Calculated properties

orthorhombic Sn4Sr (Cmcm, No. 63), (110) facet, 9.1 Å film by HSE → work function 3.27 eV
tetragonal NiFeCaAs2 (I-4m2, No. 119) by OFR2 (remark: not the ground state) → theoretical band gap 0.00 eV
V5Cr4Zn (P4/mmm), (101) surface, 8.6 Å film by r²SCAN → work function 3.79 eV
rhombohedral Cu4BaAs2 (R-3m, No. 166), (10-10) facet, 4.8 Å film by r²SCAN → work function 3.64 eV
monoclinic ordered Hf0.5Ti0.5Te2 (P2/m, No. 10) by optB88-vdW → density of states within about 0.4 eV of the Fermi level 0.464 states/eV per atom
hexagonal Ti4C2PSe (P-6m2, No. 187), (11-20) facet, 8.0 Å film by PET-OMAD-S (machine-learned potential) → surface energy 2.39 J/m2
orthorhombic GaIn4As2Sb3 (Imm2, No. 44), (100) facet, 4.4 Å film by GGA-PBEsol → surface energy 0.39 J/m2
tetragonal PdRb2H2 (I4/mmm, No. 139) by LDA (remark: doubtful: it includes the strain energy of another functional's geometry) → formation energy -0.28 eV/atom